Simulation summary

compound	space group	method	remark	HfTiGe2O8–HfZrGe2O8 mixing energy (Imm2 endmembers as reference) [meV atom⁻¹]
orthorhombic Hf2ZrTiGe4O16	Pmm2, orthorhombic	WC	doubtful: it includes the strain energy of another functional's geometry	4.410